DFT results

According to r²SCAN+U, Bi2MnFeO6 [P1, no. 1] has a computed E_gap of 1.19 eV.